First-principles data

bare molybdenum(110), MoO2Br2 adsorbed, 1.12 nm² slab cell, gas phase at 10 Pa | transition-state theory on r2SCAN+rVV10 (remark: the adsorbed molecule has a nearly broken bond) | log10 of the equilibrium fractional coverage by the intact molecule, ignoring reactions (250 °C) 0.0
OH-terminated amorphous SiO2 (4.1 OH nm⁻²), H2O adsorbed on a full inhibitor layer of benzotriazole (bound by benzotriazole + OH* → C6H4N3* + H2O; 2.1 per nm²), 1.45 nm² slab cell, gas phase at 10 Pa | transition-state theory on r2SCAN+rVV10 (remark: this method missed its lab check on layers' densities and losses; one patch of a glass that a learned potential made; the slab has a lower form) | log10 of the equilibrium fractional coverage by the intact molecule, ignoring reactions (250 °C) -5.9